compound; symmetry; system; theory; remark; result
intermetallic Fe2Co; No. 69; -; MEAM (force field); -; volume 11.5 Å³/atom
SiC3; No. 115; -; PET-OMat-S (machine-learned potential); doubtful: the cell and its end members may not have kept one structure; enthalpy of mixing ΔH_mix with respect to pure Fd-3m carbon and Fd-3m silicon 417.9 meV per atom
NiAs-type CrSb; -; (11-20) facet, thickness t = 8.0 Å; revPBE; doubtful: it includes the strain energy of another functional's geometry; surface energy σ 0.91 J m-2
SnHf2SiO8; No. 44; -; PBE; -; m_e* 0.37 m_e